Simulation summary

r2SCAN+rVV10 run on T-phase (P42/nmc) HfO2 (001) film with 6 layers of metal ions and vacuum on both sides, Miller indices referred to a 3.6 × 3.6 × 5.2 Å cell, 2 HCl adsorbed per 25 Å² surface cell on each side (remark: not checked against measurements) finished: ECoN in cation layer 1 from the surface (mean of both sides) = 6.3, ECoN in cation layer 2 from the surface (mean of both sides) = 6.7, ECoN in cation layer 3 from the surface (mean of both sides) = 6.7
r2SCAN+rVV10 run on T-phase (P42/nmc) Hf0.5Zr0.5O2 (110) film with 6 layers of metal ions and vacuum on both sides, indexing cell: 3.6 × 3.6 × 5.2 Å, cation order: alternating Hf/Zr planes, H2O coverage: 3 per 26 Å² cell on each face (remark: not checked against measurements; some molecules are loosely bound and turn easily; sensitive to the arrangement of H) finished: effective CN in cation plane 1, counted from the surface of higher vacuum energy = 7.7, effective CN in cation plane 2, counted from the surface of higher vacuum energy = 6.3, effective CN in cation plane 3, counted from the surface of higher vacuum energy = 6.8, effective CN in cation plane 4, counted from the surface of higher vacuum energy = 6.8, effective CN in cation plane 5, counted from the surface of higher vacuum energy = 6.3, effective CN in cation plane 6, counted from the surface of higher vacuum energy = 7.7
r2SCAN+rVV10 run on slab model of the orthorhombic Pca21 ZrO2 (011) surface (free-standing, 6 cation layers), polar along c, each face carrying 3 H2O per 38 Å² cell, with 1 H⁺ fewer on the positive face and 1 more on the negative face (remark: not checked against measurements) finished: ECoN in cation layer 1 (numbered from the positive face of the polarization) = 6.3, ECoN in cation layer 2 (numbered from the positive face of the polarization) = 6.9, ECoN in cation layer 3 (numbered from the positive face of the polarization) = 6.8, ECoN in cation layer 4 (numbered from the positive face of the polarization) = 6.7, ECoN in cation layer 5 (numbered from the positive face of the polarization) = 6.7, ECoN in cation layer 6 (numbered from the positive face of the polarization) = 6.4